rhombohedral LiSbF₆ (R3̄, no. 148), S(F), in the growth regime where the defect forms most readily; r²SCAN with HSE06 band edges (remark: further charges may be stable); midgap formation energy 2.37 eV